Calculated properties

DFT-r2SCAN gives Ru5Pt4 (001) (I4/mmm) (thickness t = 5.7 Å) a ⟨d_NN⟩ of 2.620 Å, a slab thickness between the outermost nuclei of 3.744 Å and a shortest interatomic contact of 2.571 Å.
DFT-r2SCAN predicts that Ti3Ni (001) (Cmcm) (thickness t = 6.1 Å) has a ⟨d_NN⟩ of 2.497 Å, a slab thickness between the outermost nuclei of 4.051 Å and a shortest interatomic contact of 2.370 Å.
DFT-r2SCAN predicts that Ca2Pt2Sn (100) (Immm) (thickness t = 8.9 Å) has a ⟨d_NN⟩ of 2.781 Å, a slab thickness between the outermost nuclei of 7.093 Å and a shortest interatomic contact of 2.659 Å.
DFT-r2SCAN predicts that the (100) surface of CaAg2Zn2 (I4/mmm) (6.2 Å film) has a ⟨d_NN⟩ of 2.703 Å, a slab thickness between the outermost nuclei of 4.417 Å and a shortest interatomic contact of 2.507 Å.
DFT-r2SCAN gives PdAuIn4 (101) (P4/mmm) (thickness t = 14.9 Å) a ⟨d_NN⟩ of 2.771 Å, a slab thickness between the outermost nuclei of 13.09 Å and a shortest interatomic contact of 2.733 Å.
DFT-HSE06 predicts that the (100) surface of AcZn2VN4 (I-42m) (5.3 Å film) has a ⟨d_NN⟩ of 1.943 Å, a slab thickness between the outermost nuclei of 4.574 Å and a shortest interatomic contact of 1.763 Å.
DFT-r2SCAN gives LaNb2O6 (110) (C2/m) (thickness t = 7.3 Å) a ⟨d_NN⟩ of 1.952 Å, a slab thickness between the outermost nuclei of 6.078 Å and a shortest interatomic contact of 1.811 Å.
DFT-r2SCAN gives AuCu3-type YTl3 (111) (Pm-3m) (thickness t = 5.4 Å) a ⟨d_NN⟩ of 3.123 Å, a slab thickness between the outermost nuclei of 2.965 Å and a shortest interatomic contact of 3.115 Å.
DFT-r2SCAN predicts that the (10-10) surface of Ni2AgIn2 (P-3m1) (11.2 Å film) has a ⟨d_NN⟩ of 2.548 Å, a slab thickness between the outermost nuclei of 10.10 Å and a shortest interatomic contact of 2.441 Å.
DFT-HSE06 gives ScAgTe2 (11-20) (P-3m1) (thickness t = 10.4 Å) a ⟨d_NN⟩ of 2.833 Å, a slab thickness between the outermost nuclei of 9.054 Å and a shortest interatomic contact of 2.771 Å.
DFT-r2SCAN predicts that Y3Se2 (11-20) (R-3m) (thickness t = 3.9 Å) has a ⟨d_NN⟩ of 2.788 Å, a slab thickness between the outermost nuclei of 2.367 Å and a shortest interatomic contact of 2.770 Å.
DFT-r2SCAN gives YPt2Si (100) (Pnma) (thickness t = 10.9 Å) a ⟨d_NN⟩ of 2.569 Å, a slab thickness between the outermost nuclei of 9.498 Å and a shortest interatomic contact of 2.413 Å.
DFT-HSE06 gives Cs2RbMnO4 (100) (Imm2) (thickness t = 15.7 Å) a ⟨d_NN⟩ of 2.107 Å, a slab thickness between the outermost nuclei of 15.12 Å and a shortest interatomic contact of 1.649 Å.
DFT-HSE06 gives the (001) surface of Li2O (P42/mnm) (10.7 Å film) a ⟨d_NN⟩ of 1.833 Å, a slab thickness between the outermost nuclei of 9.003 Å and a shortest interatomic contact of 1.742 Å.
DFT-r2SCAN gives Ta2WCu (110) (P4/mmm) (thickness t = 9.2 Å) a ⟨d_NN⟩ of 2.676 Å, a slab thickness between the outermost nuclei of 6.828 Å and a shortest interatomic contact of 2.669 Å.
DFT-r2SCAN gives the (010) surface of Zr2TiIr2In3 (Amm2) (6.4 Å film) a ⟨d_NN⟩ of 2.654 Å, a slab thickness between the outermost nuclei of 4.933 Å and a shortest interatomic contact of 2.515 Å.
DFT-HSE06 predicts that ZnBi2F8 (010) (C2/m) (thickness t = 7.3 Å) has a ⟨d_NN⟩ of 2.094 Å, a slab thickness between the outermost nuclei of 6.110 Å and a shortest interatomic contact of 1.947 Å.
DFT-r2SCAN predicts that Sc3Pd2Cu (110) (P4/mmm) (thickness t = 6.9 Å) has a ⟨d_NN⟩ of 2.741 Å, a slab thickness between the outermost nuclei of 4.717 Å and a shortest interatomic contact of 2.641 Å.
DFT-r2SCAN predicts that Ta4W5 (10-10) (P-3m1) (thickness t = 15.7 Å) has a ⟨d_NN⟩ of 2.686 Å, a slab thickness between the outermost nuclei of 14.21 Å and a shortest interatomic contact of 2.512 Å.
DFT-PBEsol gives a thin (100)-oriented layer of Mg2ScSn3 (film thickness ca. 9 Å, Miller indices {110} in the underlying tetragonal lattice, In substitution at the outermost Mg positions) a ⟨d_NN⟩ of 3.080 Å, a vertical distance between the top and bottom atoms of 7.854 Å and a nearest-neighbor distance between a substituted site and the rest of the film of 3.205 Å.
DFT-HSE06 predicts that the (010) surface of FeSeS (P21/c) (13.8 Å film) has a ⟨d_NN⟩ of 2.259 Å, a slab thickness between the outermost nuclei of 12.73 Å and a shortest interatomic contact of 2.209 Å.
DFT-r2SCAN predicts that Rb2IrO2F4 (110) (C2/m) (thickness t = 15.5 Å) has a ⟨d_NN⟩ of 2.116 Å, a slab thickness between the outermost nuclei of 13.70 Å and a shortest interatomic contact of 1.777 Å.
DFT-r2SCAN gives Co2AgSn4 (10-11) (R-3m) (thickness t = 7.1 Å) a ⟨d_NN⟩ of 2.578 Å, a slab thickness between the outermost nuclei of 5.801 Å and a shortest interatomic contact of 2.515 Å.
DFT-PBEsol predicts that a (100) film of Hf2TaSi2 (about 14 Å thick (on the ordered crystal's own axes), with Nb for the outermost Hf) has a ⟨d_NN⟩ of 2.555 Å, a vertical distance between the top and bottom atoms of 12.09 Å and a nearest-neighbor distance between a substituted site and the rest of the film of 2.572 Å.